MgMnCrS4 (C2/c, No. 15) was studied in r2SCAN meta-GGA, where its conduction-band effective mass at 9° from the normal to the (001) plane equals 0.22 m_0, its effective mass of electrons along the crystallographic b axis equals 0.75 m_0 and its m_e* at 9° from a equals 0.90 m_0.
Within r2SCAN meta-GGA, Y3AuC (Pnma, No. 62) is found to have an absorption cross section per unit volume of a small sphere in water from 400 to 700 nm of 21 μm²/μm³ and an absorption cross section per unit volume of a small sphere in water from 700 to 1350 nm of 7.4 μm²/μm³.
Mn2Co (C2/m, No. 12) was studied in r2SCAN meta-GGA, where its electric field gradient V_zz at Co equals 0.87 ×10²¹ V/m², its EFG asymmetry parameter η at the Co site equals 0.25, its Co quadrupolar coupling magnitude equals 8.85 MHz and its frequency of the uppermost Co NQR line equals 1.88 MHz.
Within r2SCAN meta-GGA, Pr2Al3Ge4 (Cmce) is found to have a number of 4p electrons per germanium atom in filled states of 2.9 and an E_F-referenced center of mass of the occupied Ge 4p partial DOS of -3.29 eV.
Within r2SCAN meta-GGA, ordered SrPt2In0.5Al1.5 (P-4m2, No. 115) is found to have a real dielectric function ε_1(633 nm) of -13 and an ε″(633 nm) of 14.
Within r2SCAN meta-GGA, TiIr3Ga2 (P4/mmm) is found to have an imaginary part of the interband dielectric function at 3 eV of 17 and an imaginary part of the interband dielectric function at 5 eV of 11.
MgNi4B4 (P42/n, No. 86) was studied in r2SCAN meta-GGA, where its real dielectric function ε_1(633 nm) equals -0.98 and its ε″(633 nm) equals 18.
Within r2SCAN+U, Na2Mn2O3 (P43212, No. 96) is found to have a Mn quadrupolar coupling magnitude of 49.5 MHz and a frequency of the uppermost Mn NQR line of 13.6 MHz.